[G0W0@r²SCAN + r²SCAN relaxation energies] rhombohedral barium titanate, N atom occupying an O lattice site (N_O) (remark: a charge may not be stable; the host's gap is unsure; not converged with the cell's size; not checked against measurements): (0/−) defect level above the top of the valence band = 1.50 eV
[DFT (r2SCAN)] orthorhombic hafnium oxide (space group Pca21, orthorhombic), Y atom occupying a Hf lattice site paired with a C atom occupying an O lattice site (Y_Hf–C_O), most stable geometry for each charge state (remark: its two charges lie on unlike sites or axes; not checked against measurements): (+/0) defect level above the top of the valence band = 2.27 eV, linear pressure coefficient of ε(+1/0) − E_VBM = -10 meV/GPa, pressure coefficient of the energy separation from the (+1/0) level up to the CBM = 21 meV/GPa
[r²SCAN with HSE06 band edges] cubic Zn4SeS3 (space group P-43m, cubic), B atom occupying a Se lattice site (B_Se), chemically ordered alloy (remark: a charge may not be stable; the host's gap may be too narrow): (+/0) defect level above the top of the valence band = 1.07 eV, (+/0) defect level below the bottom of the conduction band = 1.96 eV, (0/−) defect level above the top of the valence band = 1.19 eV, (0/−) defect level below the bottom of the conduction band = 1.84 eV
[DD-RSH-CAM] GaAl3P4 (space group P-43m), Pd on Al's site, an ordered alloy (remark: less sure for a partly filled d or f shell; a charge may not be stable): (2+/+) defect level above the top of the valence band = 0.01 eV, (2+/+) defect level below the bottom of the conduction band = 2.45 eV